Simulation summary

| Compound | Case | Method | Remark | Electric quadrupole coupling constant C_Q of the O-17 nucleus [MHz] |
|---|---|---|---|---|
| In-Zn-O in the amorphous phase (In:Zn at. ratio 2:1) | O atom (bonded to 3 In and 1 Zn; 2.47 Å from the defect) at an O vacancy with one H 3.3 Å away (charge -1; as H on metal; the missing O was bonded to 3 In and 1 Zn; the metals nearest to the vacant site are In at 1.8 Å, In at 1.9 Å, In at 2.0 Å, In at 3.4 Å and In at 3.5 Å) | HSE06 on r2SCAN geometries | such values missed their lab check; a learned potential made the glass; metals trap two of the electrons, and in HSE06 such forms are almost never as stable as charge +1 | 3.69 |